Computed values

rhombohedral TaCu3Te3S (R3m, rhombohedral) by DD-r2SCANH with spin-orbit coupling -> lowest direct band-to-band transition energy minus band gap in DD-r2SCANH 0.72 eV
Y2(CN2)3 (R-3c) by DD-r2SCANH with spin-orbit coupling -> lowest direct band-to-band transition energy minus band gap in DD-r2SCANH 0.10 eV
Ga5As3Se3 (Cm) by DD-r2SCANH with spin-orbit coupling -> lowest direct band-to-band transition energy minus band gap in DD-r2SCANH 0.00 eV
monoclinic SnMgLa2O6 (P2_1/c, monoclinic) by DD-r2SCANH with spin-orbit coupling -> lowest direct band-to-band transition energy minus band gap in DD-r2SCANH 0.22 eV